Simulation summary

Formula; Space group; Case; Method; Remark; Result
Ni2Co2Zr3Si5; Pmm2; -; r²SCAN; doubtful: the average over energy may be far from the value at the Fermi level itself, and can even change the other way; near-Fermi-level density of states (DOS, window half-width ≈ 0.4 eV) 0.351 states/eV per atom
IrRu; R-3m; indium substitutional on iridium, 1 in 16; GGA-PBE; -; near-Fermi-level density of states (DOS, window half-width ≈ 0.4 eV) 0.999 states/eV per atom
tetragonal FeTe; P4/nmm; neutral Fe interstitial, 32-atom cell; rVV10; -; "near-Fermi-level density of states (DOS, window half-width ≈ 0.4 eV) 0.753 states/eV per atom; spin polarisation in the vicinity of the Fermi level 8.29 %; net magnetic moment of the simulation cell (spin only) 35.19 Bohr magnetons; maximum local spin moment 2.249 Bohr magnetons"
MoSi3C4; P3m1; neutral Si vacancy (site 1 of 3), 32-atom cell; PW91; doubtful: the average over energy may be far from the value at the Fermi level itself, and can even change the other way; near-Fermi-level density of states (DOS, window half-width ≈ 0.4 eV) 0.279 states/eV per atom
rock-salt HfN; -; niobium substitutional on hafnium, 1 in 27; r²SCAN; -; near-Fermi-level density of states (DOS, window half-width ≈ 0.4 eV) 0.284 states/eV per atom
HfTiS2Se2; P-3m1; -; LDA; doubtful; near-Fermi-level density of states (DOS, window half-width ≈ 0.4 eV) 0.252 states/eV per atom
alpha-Mg; -; substitutional silicon impurity, 6.25% Si; LAK; -; near-Fermi-level density of states (DOS, window half-width ≈ 0.4 eV) 0.340 states/eV per atom
FeNaAs; P4/nmm; -; GGA-PBE; doubtful; near-Fermi-level density of states (DOS, window half-width ≈ 0.4 eV) 0.611 states/eV per atom
Pd2GeSi; Pmn2_1; -; vdW-DF-cx; -; near-Fermi-level density of states (DOS, window half-width ≈ 0.4 eV) 0.261 states/eV per atom
NbSi3C4; P3m1; nitrogen substitutional on carbon (site 4 of 4), 25% N; LAK; -; near-Fermi-level density of states (DOS, window half-width ≈ 0.4 eV) 0.197 states/eV per atom
Ni4Pt2CoMnMo8; I4/mmm; -; LDA; -; "near-Fermi-level density of states (DOS, window half-width ≈ 0.4 eV) 0.834 states/eV per atom; spin polarisation in the vicinity of the Fermi level 2.01 %; maximum local spin moment 0.602 Bohr magnetons"
InSbTe3; R3m; Br substituting for Te (next to 3 Sb), 8.33% Br; LDA; -; near-Fermi-level density of states (DOS, window half-width ≈ 0.4 eV) 0.291 states/eV per atom